According to r2SCAN+rVV10//rev-vdW-DF2, the reaction Si3H8* → SiH3SiH2* + SiH3* on Si-terminated C54-TiSi2(111) precovered with 3.9 (Cp) per nm² (A = 1.82 nm²) (remark: the same calculation in rev-vdW-DF2 missed its lab check on clean surfaces' barriers; the layer has a lower arrangement that the search missed; the saddle has no imaginary mode on a rigid slab; the layer rearranges into a higher form than its reference, and a lower one may exist; DFT didn't follow the whole path) has an apparent activation energy relative to the gas-phase reactant of 2.06 eV. At the RPBE//rev-vdW-DF2 level, the reaction Ru(CH2CHCHCH2)(PhEt)* → Ru(PhEt)* + CH2CHCHCH2* on Ru(0001) precovered with 5.0 O per nm² (1.59 nm² cell, PhEt: ethylbenzene) (remark: the barrier may be far too high, as the path may not begin at the reactant's lowest pose; DFT didn't follow the whole path) shows an apparent activation energy relative to the gas-phase reactant of 1.48 eV and a ΔΔE_TS (covered − clean, each vs. gas phase) of 1.02 eV. At the optB88-vdW//rev-vdW-DF2 level, the reaction Rh(MeCp)(chd)* → Rh(MeCp)* + chd* on Rh(111) precovered with 7.6 CO per nm² (1.57 nm² cell, chd: 1,3-cyclohexadiene) (remark: the same calculation in rev-vdW-DF2 missed its lab check on clean surfaces' barriers; the barrier may be too high, as the path starts above the reactants' lowest state; any barrier to entering the layer is left out) shows an apparent activation energy relative to the gas-phase reactant of -0.98 eV. At the r2SCAN+rVV10//rev-vdW-DF2 level, the reaction N2H4* → NH2NH* + H* on Ir(111) precovered with 3.1 acac per nm² (1.61 nm² cell, acac: acetylacetonate) (remark: the same calculation in rev-vdW-DF2 missed its lab check on clean surfaces' barriers; the layer has a lower arrangement that the search missed; the barrier may be too high, as the path starts above the reactants' lowest state; the search may have missed a lower arrangement of the layer; any barrier to entering the layer is left out) shows an apparent activation energy relative to the gas-phase reactant of -0.91 eV. At the r2SCAN+rVV10//rev-vdW-DF2 level, Si₂H₆(ads) → SiH₃SiH₂(ads) + H(ads) on WSi₂(112) (tetragonal, Si termination, Br precoverage 6.4 nm⁻²) (A = 1.24 nm²) (remark: the same calculation in rev-vdW-DF2 missed its lab check on clean surfaces' barriers; the layer has a lower arrangement that the search missed; the saddle has no imaginary mode on a rigid slab; the surface itself rearranges; the saddle is mainly another motion than the bond's breaking) shows an apparent activation energy relative to the gas-phase reactant of 0.65 eV and a ΔΔE_TS (covered − clean, each vs. gas phase) of 0.73 eV. At the RPBE//rev-vdW-DF2 level, Nb(CH₃)₃Cl₂* → Nb(CH₃)₃Cl* + Cl* on Si-terminated NbSi₂(101̄2) with 13.7 Si/nm² preadsorbed (A = 1.53 nm²) (remark: the layer has a lower arrangement that the search missed; the barrier may be too high, as the path starts above the reactants' lowest state) shows an apparent activation energy relative to the gas-phase reactant of 1.37 eV and a ΔΔE_TS (covered − clean, each vs. gas phase) of 0.77 eV. At the optB88-vdW//rev-vdW-DF2 level, the reaction MoCp(CO)2(NO)* → MoCp(CO)(NO)* + CO* on Mo(110) precovered with 4.6 NH per nm² (A = 1.75 nm²) (remark: the same calculation in rev-vdW-DF2 missed its lab check on clean surfaces' barriers) shows an apparent activation energy relative to the gas-phase reactant of -4.75 eV and a ΔΔE_TS (covered − clean, each vs. gas phase) of 0.67 eV. At the RPBE//rev-vdW-DF2 level, the reaction Si3H8* → SiH3SiHSiH3* + H* on Si-terminated MnP-type RhSi(011) (axes b < a < c) precovered with 10.1 F per nm² (1.58 nm² cell) (remark: the layer has a lower arrangement that the search missed; the surface itself rearranges; counts from the reactant's rearranged layer; the top may be too high, as its layer is in a higher form than the reactant's; may include a further rebuilding of the surface; any barrier to entering the layer is left out; DFT didn't follow the whole path) shows an apparent activation energy relative to the gas-phase reactant of 0.82 eV. According to rev-vdW-DF2, Si₂H₆* → SiH₃SiH₂* + H* on Ni/Si-terminated NiSi(111) with 2.6 preadsorbed PF₃ per nm² (A = 1.16 nm²) (remark: this method missed its lab check on clean surfaces' barriers; the layer rearranges into a higher form than its reference, and a lower one may exist; any barrier to entering the layer is left out) has an apparent activation energy relative to the gas-phase reactant of 0.02 eV. According to optB88-vdW//rev-vdW-DF2, the reaction Al(N(CH3)2)3* → Al(N(CH3)2)2* + N(CH3)2* on Al-terminated RuAl(100) precovered with 3.1 N(CH3)2 per nm² (A = 1.61 nm²) (remark: the same calculation in rev-vdW-DF2 missed its lab check on clean surfaces' barriers; the layer rearranges into a higher form than its reference, and a lower one may exist; the search may have missed a lower arrangement of the layer; any barrier to entering the layer is left out) has an apparent activation energy relative to the gas-phase reactant of -1.65 eV. At the rev-vdW-DF2 level, the reaction SiH4* → SiH3* + H* on Si-terminated CoSi2(111) precovered with 9.9 Cl per nm² (1.12 nm² cell) (remark: this method missed its lab check on clean surfaces' barriers; the layer has a lower arrangement that the search missed; the surface itself rearranges; the layer rearranges into a higher form than its reference, and a lower one may exist; may include a further rebuilding of the surface) shows an apparent activation energy relative to the gas-phase reactant of 1.20 eV. According to RPBE//rev-vdW-DF2, the reaction Si2Cl6* → 2 SiCl3* on Ni-terminated δ-Ni2Si(100) (axes b < a < c) precovered with 22.9 Ni per nm² (1.05 nm² cell) (remark: the path may rise further; only an estimate, as no saddle converged; further bonds break past the saddle) has an apparent activation energy relative to the gas-phase reactant of 0.67 eV.